Ba2CoAuN2 in Pmmm by DFT (PBEsol) → N(E) within ~0.4 eV of E_F 0.448 states/eV per atom, highest spin moment of any atom 0.815 μ_B
intermetallic Fe₈Mn₃Pt₂Ni₃ in Amm2 by DFT (PBEsol) (remark: doubtful) → N(E) within ~0.4 eV of E_F 1.151 states/eV per atom, spin polarization near E_F -6.99 %, highest spin moment of any atom 2.731 μ_B
intermetallic HfZr₂Co₉ in R3̄m, +1% (0001) biaxial strain by DFT (PBEsol) → N(E) within ~0.4 eV of E_F 1.535 states/eV per atom, E_strain 3.542 meV/atom, avg. in-plane stress (+ = tension) 4.255 GPa
Sc4Co2PdZn in R-3m, spins alternating (0001) planes by DFT (PBEsol) → N(E) within ~0.4 eV of E_F 0.680 states/eV per atom, ΔE vs. the FM-initialized calculation 0.00 meV per Co atom
Nb₂WSi₃C₆ in P3m1, uniaxially strained by -1% along [11̄00] by r2SCAN meta-GGA → N(E) within ~0.4 eV of E_F 0.269 states/eV per atom, E_strain 1.185 meV/atom, uniaxial stress (tension positive) -3.167 GPa
Ba₃Sr₃Pb₂SbGe₃ in C2, +1% (010) biaxial strain by HSE06 hybrid DFT → N(E) within ~0.4 eV of E_F 0.434 states/eV per atom
HfTi4N in C2/c, +1.2% biaxial strain in the (010) plane by r2SCAN meta-GGA → N(E) within ~0.4 eV of E_F 0.830 states/eV per atom, E_strain 2.915 meV/atom, avg. in-plane stress (+ = tension) 2.656 GPa
CoFe3N4 in Fmm2 by r2SCAN meta-GGA → N(E) within ~0.4 eV of E_F 0.530 states/eV per atom, total-energy difference E − E(ordered Pc) -0.028 meV/atom
ordered Sn₀.₅Ge₀.₅AlP₂ in Amm2, Amm2-ordered, unlike-pair fraction 0% by DFT (PBEsol) → N(E) within ~0.4 eV of E_F 0.160 states/eV per atom, total-energy difference E − E(ordered Fmm2) 2.135 meV/atom
monoclinic NbTe2 in C2/m by r2SCAN+D3(BJ) → N(E) within ~0.4 eV of E_F 0.390 states/eV per atom
UPd2Si2 in I4/mmm by MS1 → N(E) within ~0.4 eV of E_F 1.296 states/eV per atom, highest spin moment of any atom 2.081 μ_B [measured: ordered moment 1.9 μB (ThCr2Si2 type, for U, 8 K, elastic neutron scattering)]
CoFeBi₂O₈ (cobalt iron bismuth oxide) in Cmmm by TM → N(E) within ~0.4 eV of E_F 0.220 states/eV per atom, spin polarization near E_F -18.55 %, highest spin moment of any atom 2.022 μ_B
Pd₃Pt₃Si₈ (palladium platinum silicide) in P2/m by DFT (PBEsol) → N(E) within ~0.4 eV of E_F 0.332 states/eV per atom
Ti₃TaAl₂N₂ (titanium tantalum aluminum nitride) in P3̄m1, uniaxially strained by -0.5% along [112̄0] by MS1 → N(E) within ~0.4 eV of E_F 0.359 states/eV per atom
Sc2Co3Al in P63/mmc by WC → N(E) within ~0.4 eV of E_F 1.208 states/eV per atom
HfTi₃CN₂ in P1, uniaxially strained by -0.8% along [100] by HSE06 hybrid DFT → N(E) within ~0.4 eV of E_F 0.250 states/eV per atom, E_strain 0.793 meV/atom, uniaxial stress (tension positive) -2.754 GPa